{"compound": "InCo5", "space_group": "Cmmm", "method": "r2SCAN meta-GGA", "Co 3d partial density of states at the Fermi level per eV per Co atom": 0.89, "In 5s partial density of states at the Fermi level per eV per In atom": 0.044, "In 5p partial density of states at the Fermi level per eV per In atom": 0.24}
{"compound": "EuZn2Si2O7", "space_group": "Cmcm", "method": "r2SCAN meta-GGA", "DOS at the Fermi level [per eV per atom]": 0.076}
{"compound": "neptunium tetrachloride", "space_group": "I41/amd", "method": "r2SCAN+U", "saturation magnetisation μ_0M_s [T]": 0.27}
{"compound": "TaNbMo2", "space_group": "Fm-3m", "method": "r2SCAN meta-GGA", "Ta 5d partial density of states at the Fermi level per eV per Ta atom": 0.34, "Nb 4d partial density of states at the Fermi level per eV per Nb atom": 0.35, "Mo 4d partial density of states at the Fermi level per eV per Mo atom": 0.51}
{"compound": "PaNa3Cl7", "space_group": "Cm", "method": "r2SCAN+rVV10", "energy above the hull (EAH) [meV per atom]": 36, "E_coh [eV per atom]": 3.95, "density [g/cm³]": 3.21, "ΔE_f with SOC [eV per atom]": -2.179}
{"compound": "ZrScGe", "space_group": "P4/nmm", "method": "r2SCAN meta-GGA", "colour parameter L*": 77, "a* value": -4, "b* value": 0.00, "chroma in the CIE L*a*b* colour space": 4}
{"compound": "Ti3PdO", "space_group": "I4/mcm", "method": "r2SCAN meta-GGA", "remark": "metallic, and in good metals electrons carry most of the heat", "K/μ": 3.02, "compressional wave velocity [km/s]": 6.24, "shear wave velocity [km/s]": 2.99, "mean acoustic wave velocity [km/s]": 3.36, "Debye temp. [K]": 419, "minimum lattice thermal conductivity [W/(m·K)]": 1.2}
{"compound": "Co7Ni9", "space_group": "Pm-3m", "method": "r2SCAN + SOC", "spin magnetization [T]": 1.35}
{"compound": "SnSbO4", "space_group": "Cmmm", "method": "HSE06 hybrid DFT", "calculated smallest direct band-gap energy E_g,dir [eV]": 2.10, "calculated electronic band gap E_g with SOC included [eV]": 1.21, "calculated direct band gap with SOC [eV]": 2.10}
{"compound": "PuCs2Br4Cl2", "space_group": "C2/m", "method": "r2SCAN+rVV10", "net spin moment [μ_B/atom]": 0.0}
{"compound": "GaInCuAgTe4", "space_group": "I-4", "method": "r2SCAN+rVV10 shifted to the HSE06 gap", "refractive index for 589 nm light polarised normal to the c axis": 3.89, "refractive index n_c at 589 nm": 3.87}
{"compound": "ordered KI0.5Cl0.5", "space_group": "R-3m", "method": "r2SCAN+rVV10", "size of the I NMR quadrupolar coupling C_Q [MHz]": 94.8, "position of the highest-frequency peak in the iodine NQR spectrum [MHz]": 28.4, "principal component of the electric field gradient at the chlorine site [×10²¹ V/m²]": -1.22, "EFG asymmetry parameter η at the Cl site": 0.00, "size of the Cl NMR quadrupolar coupling C_Q [MHz]": 2.41, "position of the highest-frequency peak in the chlorine NQR spectrum [MHz]": 1.21}
{"compound": "BeNdRbF6", "space_group": "P21/m", "method": "r2SCAN meta-GGA", "energy separation ΔE to the next valence band [eV]": 0.00}
{"compound": "NH4CaBr3", "space_group": "Pnma", "method": "r2SCAN+rVV10 shifted to the HSE06 gap", "absorption threshold for vertical transitions at α = 1 μm⁻¹ [eV]": 5.65, "calculated absorption edge offset above E_g [eV]": 0.12, "absorption threshold for vertical transitions at α = 10 μm⁻¹ [eV]": 6.51, "direct absorption coefficient at 589 nm [per μm]": 0.00, "photovoltaic efficiency limit of a 0.5 μm film from direct optical transitions [%]": 0.0}
{"compound": "VCr2Se4", "space_group": "C2/m", "method": "r2SCAN meta-GGA", "incompressibility [GPa]": 67}
{"compound": "ordered NaBr0.25Cl0.75", "space_group": "Pm-3m", "method": "r2SCAN meta-GGA", "ΔH_f [eV per atom]": -2.0}